Simulation summary

InAl3P3As (space group R3m), neutral In_{P} center (next to 1 Al and 3 In), 32 atoms per supercell, pure elements as reference | PBEsol+D3(BJ) (remark: doubtful: it includes the strain energy of another functional's geometry) | E_f: 2.53 eV
MgNi5AsP (space group C2/c) | DFT (r2SCAN) | average distance from P to its 7 nearest neighbors: 2.248 angstrom | average distance from As to its 7 nearest neighbors: 2.332 angstrom
NbNi2Te2Se (space group P-1), neutral Se_{Nb} center, 36 atoms per supercell, pure elements as reference | DFT (r2SCAN) (remark: doubtful: it includes the strain energy of another functional's geometry) | E_f: 3.23 eV
MnIr5Sn6 (space group P321), far pair | DFT (LDA) (remark: doubtful: it includes the strain energy of another functional's geometry) | E(pair) − E(isolated defects): -0.176 eV
ZnN6 (space group C2), As_{Zn} center, 1 in every 4 substituted | hybrid DFT (HSE06) | energy of substitution: 3.31 eV
(010) MnCoAlB2 surface (space group Amm2), thickness t = 10.1 Å | N12 | N(E) within ~0.2 eV of EF: 0.673 states/eV per atom
Na2MgZrSe4 (space group P2/m), neutral V_{Se} center (next to 2 Mg, 3 Na and 1 Zr), 32-atom host supercell | DFT (r2SCAN) | mean outward relaxation of the nearest neighbours around the defect: 0.236 angstrom | maximum displacement of a host atom from its unrelaxed position: 0.388 angstrom
(10-10) Ca2Cu3 surface (space group P-3m1), thickness t = 10.6 Å | hybrid DFT (HSE06) | calculated E_gap: 0.00 eV
La6Co2Pd (space group P-31m) | DFT-PBEsol | elastic constant C33: 34.35 GPa | elastic constant C44: 7.47 GPa | Poisson's ratio (Hill): 0.300 | longitudinal sound speed in the polycrystalline material: 2.320 km s⁻¹ | transverse sound velocity vt of the polycrystalline aggregate: 1.239 km s⁻¹ | θD from elastic constants: 132.4 K
MgLaIrGe2 (space group I-4m2), (100) surface, 12.5 Å film | rev-vdW-DF2 | N(E) within ~0.2 eV of EF: 0.513 states/eV per atom
Ca5Ir3S4O8 (space group Amm2) | vdW-DF-cx | net spin moment: 0.02 μ_B/atom
PdSe6I2 (space group P-1), nanosheet, 1 monolayer | r2SCAN+D3(BJ) | direction-averaged hole mass mh (harmonic mean): 1.036 mₑ
EuNiGe3 (space group I4mm), neutral Xe interstitial, 25-atom cell, from the pure elements | optPBE-vdW (remark: doubtful: it includes the strain energy of another functional's geometry) | E_f: 10.33 eV
Sr2Ca2Mg2P2BiSb (space group Cm) | PBEsol+D3 | direction-averaged hole mass mh (harmonic mean): 0.335 mₑ
TaWSi (space group Pnma), neutral V_{W} center, 24-atom host supercell | DFT (LDA) | N(E) within ~0.4 eV of EF: 0.499 states/eV per atom
La6CoZn2 (space group P-62m) | optB88-vdW | N(E) within ~0.4 eV of EF: 1.281 states/eV per atom
Ga2Al2NP3 (space group P3m1) | DFT-PBEsol | volume: 17.7 Å³/atom
Pd7Cu3 (space group C2/m), neutral Cu vacancy (next to 2 Cu and 10 Pd), 30-atom cell | DFT-PBEsol | N(E) within ~0.4 eV of EF: 1.082 states/eV per atom
(001) TaW3Si8 surface (space group C2/m), thickness t = 4.0 Å | DFT (r2SCAN) | vacuum work function: 4.50 eV
CoRhNi4Al8 (space group P2/m) | DFT (r2SCAN) | formation energy: -0.71 eV per atom
Pt2Te3 (space group C2/m) | DFT (r2SCAN) | N(E) within ~0.4 eV of EF: 0.317 states/eV per atom
Ba2Au4Sn3Sb (space group C222), Cs substituting for Ba, 1 in 6 | DFT-PBEsol | N(E) within ~0.4 eV of EF: 0.475 states/eV per atom
(010) bismuth niobate surface (space group C2/c), thickness t = 16.8 Å | DFT (LDA) (remark: doubtful: it includes the strain energy of another functional's geometry) | surface energy γ: 1.17 J m-2
W3Ni2N (space group P4132) | HISS | N(E) within ~0.4 eV of EF: 0.360 states/eV per atom
(010) GeSi3C3Sn surface (space group Amm2), thickness t = 13.8 Å | DFT-PBEsol | vacuum work function: 4.91 eV
Sc2InAl3N6 (space group P-3m1), neutral N_{i} center, 48 atoms per supercell, pure elements as reference | DFT-PBEsol | E_f: 3.90 eV
Cu5Ge (space group C2/m), (100) surface, 11.4 Å film | r2SCAN+SOC | vacuum work function: 4.20 eV
In6Ga6As11P (space group Amm2) | hybrid DFT (HSE06) | transverse sound velocity vt of the polycrystalline aggregate: 2.356 km s⁻¹ | θD from elastic constants: 262.0 K
HfVS2Se2 (space group Pm), nanosheet, 1 monolayer | DFT (r2SCAN) | net spin moment: 0.18 μ_B/atom
Ba8Te2SeSI4 (space group Immm) | DFT-PBEsol | formation energy: -1.74 eV per atom
(11-20) CaNiO3 surface (space group R-3c), thickness t = 10.6 Å | hybrid DFT (HSE06) | calculated E_gap: 0.87 eV
(010) LaPd2Sn2 surface (space group C2/m), thickness t = 10.2 Å | DFT (r2SCAN) | surface energy γ: 1.22 J m-2